| Crystal | Space group | Case | Method | Remark | Result |
|---|---|---|---|---|---|
| Sn3O2Br2 | C2/m | - | HSE | - | calculated least direct gap 2.43 eV; calculated band gap with spin-orbit coupling 2.16 eV |
| CoGeSe | P21/c, no. 14 | - | r2SCAN+rVV10 | - | density 7.47 g/cm³; energy above competing phases 18 meV/atom; cohesive energy 4.20 eV/atom |
| YHf2WRe5 intermetallic | C2221, no. 20 | (100) surface | r²SCAN | - | work function 4.05 eV |
| strontium zirconium oxide (SrZrO3) | Pnma, no. 62 | (100) surface | RPBE | - | adsorption energy of H by RPBE 1.06 eV |
| titanium vanadium molybdenum oxide (TiV2MoO10) | P4/n, no. 85 | - | G0W0@r2SCAN, before the exciton | - | calculated band gap by G0W0, before the exciton 2.67 eV |
| AlSiTe | R-3m, no. 166 | - | HSE | - | calculated band gap 1.50 eV |
| Ca3Y2GeS4 | Cm, no. 8 | - | r²SCAN | - | shear modulus 47 GPa; Young's modulus 114 GPa |
| Gd2NH3 | Pn-3m, no. 224 | - | HSE | the magnetic order is undecided | net magnetic moment 0.00 μB/atom |
| aluminum rhodium fluoride (Al4RhF15) | R32, no. 155 | (10-11) surface | r²SCAN | may be polar | surface energy 1.18 J/m2 |
| wurtz-stannite Cu2MgSiSe4 | - | - | HSE | - | calculated band gap 2.10 eV |
| mercury aluminum oxide (HgAl2O4) | Fd-3m, no. 227 | (311) surface | r²SCAN | - | surface energy 1.10 J/m2 |
| InGa7O11F2 | C2/m, no. 12 | - | r²SCAN | - | volume 11.0 Å³/atom |
| KNa10Al11O22 | Cm | (130) surface | r²SCAN | may be polar | surface energy 1.40 J/m2 |
| thorium nitride (Th3N4) | I-43d, no. 220 | - | r²SCAN | - | net magnetic moment 0.00 μB/atom |
| Li2Al2TiSi3O12 | P21, no. 4 | - | r²SCAN | - | bulk modulus 53 GPa |
| BaZr2As | Cmcm | - | r²SCAN | the magnetic order is undecided | largest atomic moment 0.05 μB; magnetisation 0.04 T; size of the spin polarisation at Fermi level 9 % |